Computed values

AlCaPd2 [P6_3/mmc] by r2SCAN → ρ_calc 5.97 g/cm^3, formation energy with respect to competing phases 50 meV per atom, cohesive energy per atom 4.27 eV atom⁻¹, DOS(EF) 0.39 per eV per atom
P3Sn4 [R-3m] by rev-vdW-DF2 → ρ_calc 5.72 g/cm^3, formation energy with respect to competing phases -10 meV per atom, DOS(EF) 0.27 per eV per atom [measured: density 5.87 g/cm³ (As3Sn4 type, X-ray diffraction)]